Relaxed structures from a DFT study of the recoil ejection of H2O from the surface of initially bare amorphous HfO2, then modified (added HBr: 5.0 per nm²)

They can include metastable forms, forms that only their symmetry keeps from distorting, and reference structures, such as a clean host or a free molecule. Many lattices were held, and may come from another functional. Learned potentials proposed many of the starting structures, and made any amorphous part.

A slab (6 Br, 12 H, 28 Hf and 59 O atoms), relaxed in r2SCAN with the first 49 atoms held:
105
Lattice="11.0452 0 0 -0.3012 10.8186 0 0 0 27.2" pbc="T T F"
H 3.936 6.808 2
O 4.147 7.473 2.655
H 0.503 1.544 3.021
H 2.618 3.776 3.005
O 1.034 0.885 3.479
O 1.971 3.436 3.627
H 6.892 8.544 3.691
O 1.544 9.102 3.87
O 9.528 8.735 4.066
Hf 3.057 7.979 4.209
H 4.377 10.627 4.22
O 2.018 6.307 4.3
O 4.565 9.685 4.311
O 6.901 8.257 4.61
Hf -0.088 9.996 4.559
O 10.165 4.413 4.75
Hf 2.333 1.742 4.914
O 4.261 1.958 4.916
Hf 1.026 4.792 4.981
H 6.879 6.044 4.958
O 9.872 0.572 5.287
O 6.962 5.309 5.578
O 7.571 2.533 5.751
Hf 8.725 8.243 5.782
O 1.72 0.124 5.932
Hf 5.617 9.168 6.042
O 1.548 3.061 6.129
Hf 8.717 4.309 6.109
O 3.958 7.954 6.117
Hf 5.618 2.347 6.356
O 9.403 6.454 6.389
O 10.53 9.066 6.431
O 5.564 0.263 6.567
Hf 8.797 1.012 6.78
O 7.66 9.826 6.836
O 0.983 5.385 6.872
O 5.046 4.194 6.951
O 6.887 7.56 6.973
O 9.74 2.813 7.215
Hf 6.206 5.764 7.69
O 1.466 8.172 7.661
Hf 0.733 10.249 7.7
Hf -0.152 6.857 7.828
Hf 0.517 3.438 7.92
O 7.726 4.499 7.956
O 4.279 2.079 8.061
O 6.846 1.814 8.203
Hf 3.387 7.977 8.179
O 5.192 9.052 8.168
O 9.976 0.176 8.224
O 1.001 1.471 8.307
O 4.166 6.136 8.36
O 2.825 10.197 8.549
Hf 5.192 0.322 8.63
O 10.332 5.075 8.646
Hf 4.038 3.976 8.702
O 9.354 8.117 8.69
Hf 7.322 8.679 8.749
O 2.196 3.838 9.362
O 6.803 6.815 9.434
O 6.636 10.456 9.528
Hf 7.427 3.178 9.606
O 5.703 4.231 9.619
O 0.436 9.901 9.678
Hf 10.75 1.073 9.94
O 0.345 7.003 9.945
O -0.041 3.12 10.033
O 8.817 1.721 10.15
O 2.856 8.18 10.248
O 4.365 0.354 10.542
Hf 10.244 5.076 10.632
Hf 10.01 8.579 10.609
Hf 2.261 10.158 10.608
O 8.245 4.7 10.768
O 7.928 8.752 10.769
Hf 7.945 0.162 11.131
O 1.575 1.159 11.055
O 6.574 1.946 11.11
Hf 1.769 3.16 11.342
O 9.606 10.519 11.29
Hf 7.396 6.592 11.381
O 1.039 5.085 11.461
O 9.423 6.8 11.483
Hf 1.806 6.91 11.518
O 3.892 3.01 11.614
H 4.675 7.109 11.55
O 5.486 7.699 11.616
O 3.562 6.009 11.844
O 0.818 8.851 11.852
Hf 5.024 1.392 12.12
O 6.212 5.12 12.429
H 5.49 8.047 12.529
O 6.629 0.006 12.7
H 6.834 4.415 12.675
H 0.735 8.971 12.815
Br 10.374 3.061 12.907
Hf 4.238 4.657 13.058
O 2.379 3.747 13.336
H 6.366 10.087 13.336
Br 3.158 10.286 13.292
Br 7.558 7.846 13.815
H 1.692 4.136 13.9
Br 1.146 6.921 14.046
Br 5.469 2.572 14.451
Br 4.393 5.914 15.213
